Computed values

| crystal | symmetry | theory | result |
|---|---|---|---|
| KICl | Cm | r2SCAN | E_f -1.44 eV atom⁻¹ |
| 2H-YCuO2 | - | r2SCAN | volume per atom 15.3 Å^3/atom |